Sb-site As (As$_{Sb}$) (site 2 of 3) in orthorhombic Ba$_2$Rh$_3$PdSb$_4$ (C222) (1 in every 12 substituted) was studied in r²SCAN, where its DOS near E$_F$ (about ±0.4 eV) equals 0.604 states/eV per atom.
Within rev-vdW-DF2, monoclinic Hf$_2$PtS$_2$TeSe$_3$ (Cm) is found to have a ΔH$_f$ of -0.98 eV atom⁻¹.
monoclinic HfTi$_5$C$_3$ (C2/m) was studied in r²SCAN, where its unit-cell edge length a equals 9.700 Å, its b lattice parameter equals 7.075 Å and its cell length c equals 7.971 Å.
Within HSE12, the (100) surface of Nb8Sn (I4/mmm) (9.8 Å film) is found to have a WF of 3.82 eV.